Calculated properties

crystal, system, functional, remark, result
"hydroxylated wurtzite ZnO(10-10), with 3.0 terminal OH, 3.0 bridging OH and 3.0 H2O per nm²", "etch step *Zn + *OH + HF(g) + HF(g) → *Zn-F + HF(g) + H2O(g) (HF turning OH into H2O, with a second HF as the proton's relay), 1.34 nm² cell", rev-vdW-DF2//r2SCAN+rVV10, not checked against measurements; a barrierless path may exist; a higher saddle may lie on the way; the saddle covers only a later part of the step, "energy barrier measured from the path's initial state 0.13 eV; TS energy relative to isolated reactants -1.28 eV; overall E_a (max. rise from any state to a later one, incl. desorption) 1.24 eV"
Si–Si bond cleavage in SiH2F-SiH3 (a cluster model of silicon) via acid hydrolysis with aqueous H3O⁺, "3 additional explicit water molecules, 1 M etchant, associative mechanism", DLPNO-CCSD(T)/CBS//B3LYP-D4 plus ωB97M-V/SMD solvation, "this method missed its lab check; probably too high, as the hydronium must stay beside the bond", Gibbs energy change ΔG for forming the prereaction complex from the separated reactants at 25 °C 38.8 kJ/mol; Gibbs free energy change for forming the intermediate adduct from the separated reactants at 25 °C 55.0 kJ/mol; Gibbs free energy of TS2 (Si–Si cleavage with 2 H transfers) relative to the separated reactants at 25 °C 169.7 kJ/mol; ΔG(separated reactants → product complex) at 25 °C -57.3 kJ/mol